Calculated properties

Calculations on the B3 BeTe (110) surface with r²SCAN yield a surface energy σ of 0.5 J m-2. Calculations on the (10-10) surface of SrP (P-62m) with r²SCAN yield a surface energy σ of 1.0 J m-2. Calculations on Sr2(O2)F2 (C2/m) with r²SCAN yield a D_calc of 4.38 g/cm3, an energy relative to competing phases of 22 meV atom⁻¹ and an energy of cohesion of 4.98 eV/atom. Calculations on the ZnZrF6 (100) surface (Fm-3m, #225) with r²SCAN yield a surface energy σ of 0.3 J m-2.